crystal; symmetry; system; functional; remark; result; experimental value
WCo2Al; Fm-3m, cubic; in the unit cell of TaCo2Al; TM; -; magnetization M 0.72 μB per atom; -
ZnFe2O4 (zinc ferrite); I41/amd, tetragonal; -; DFT (PBEsol); -; magnetization M 0.00 μB per atom; -
ScHf2Fe9; R-3m, rhombohedral; (0001) in-plane biaxial strain of +3%; DFT (PBEsol); doubtful; E(ε) − E(0) 19.64 meV atom⁻¹; -
TaNiGe; P4/nmm; -; MS-PBEl; doubtful: it includes the strain energy of another functional's geometry; formation enthalpy -0.42 eV atom⁻¹; -
MgMnW2O8; P2, monoclinic; parallel spins; DFT (PBEsol); -; "a-axis length 4.707 angstrom; b-axis length 5.692 angstrom; c-axis length 4.945 angstrom; mass per unit volume 7.208 g/cm^3; average nearest-neighbor distance 1.883 angstrom"; -
C20H16Br2; P-1, triclinic; pressure: 3 GPa; HSE06+D3; -; electron effective mass m* 1.30 m_0; -
Ir4P4Se3S; R3; -; evGW0@PBEsol; -; calculated minimum direct energy gap 2.692 eV; -
C10H12Cl2AuN4O2; P-1, triclinic; -; rVV10; doubtful: a missing or small moment may come from starting with too little spin, or none; electronic DOS in a window of about ±0.4 eV centered on the Fermi energy 0.089 states/eV per atom; -
V2Al; Cmcm; -; DFT (PBEsol); -; electronic DOS in a window of about ±0.2 eV centered on the Fermi energy 0.895 states/eV per atom; -
TiTaO4; P2/c, monoclinic; -; AM05; -; magnetization M 0.17 μB per atom; -
Ti2Nb2MoNi; P4mm, tetragonal; (110) in-plane biaxial strain of -1.5%; hybrid DFT (HSE06); -; electronic DOS in a window of about ±0.2 eV centered on the Fermi energy 0.752 states/eV per atom; -
Pt2CuAl4; C2/m; -; HSEsol; -; calculated VBM–CBM gap 0.00 eV; -
LiAlS2 (lithium aluminum disulfide); R3m, rhombohedral; -; DFT (PBEsol); -; "hole eff. mass (directional harmonic avg.) 0.689 m_0; VRH shear modulus G 16.50 GPa; Young's modulus E in the Hill approximation 45.57 GPa; elastic modulus C11 138.5 GPa; elastic modulus C12 45.37 GPa"; -
YScO3; Pnma; -3% uniaxial strain along [001]; HSE12s; -; "calculated minimum direct energy gap 6.808 eV; median photon energy of the optical transitions 10.81 eV"; -
BeMgGe2P4; I-4; -; PET-OMAD-S (machine-learned potential); without LO-TO splitting; highest optical phonon frequency at Γ 538 cm^-1; -
PdFe; Pm-3m; -; optB86b-vdW; not the ground state; magnetization M 1.68 μB per atom; PdFe (disordered fcc, Fm-3m): saturation moment per atom = 1.5 μB (298 K, atomically disordered)
HfPdAu; I4mm; on the lattice of HfPdCu; DFT-LDA; -; "electronic DOS in a window of about ±0.2 eV centered on the Fermi energy 0.346 states/eV per atom; average electron speed at the Fermi level 5.786 10⁵ m/s"; -
C12H12N2Te2; P-1, triclinic; -; HSE06+D3(BJ); doubtful: the cell may not be fully relaxed; "calculated minimum direct energy gap 2.123 eV; hole eff. mass (directional harmonic avg.) 1.284 m_0"; -
Rb2SnSeTe; P21/m; -; DFT (r2SCAN); -; electron effective mass m* 0.38 m_0; -
CsScS2; P63/mmc; at 2 GPa; DFT (r2SCAN); -; electron effective mass m* 0.55 m_0; -
BaCa4Bi2O2; Pmm2, orthorhombic; -; DFT (PBEsol); -; atomic volume 25.7 Å³ per atom; -
SrSnZr2O6; R3, rhombohedral; pressure: 4 GPa; DFT (PBEsol); -; atomic volume 13.9 Å³ per atom; -
Fe5Co2Pt2Ni; P4mm, tetragonal; (100) in-plane biaxial strain of +2.4%; DFT (r2SCAN); -; magnetization M 2.00 μB per atom; -
LiSc2BiO6; R3; -2.25% biaxial strain in the (0001) plane, other dimensions held; DFT (r2SCAN); doubtful; hole eff. mass (directional harmonic avg.) 1.850 m_0; -